Simulation summary

According to PET-MAD-S 1.6+D3(BJ) (machine-learned potential), β-silicon carbide has a ΔE relative to R3m of -2.53 meV per atom.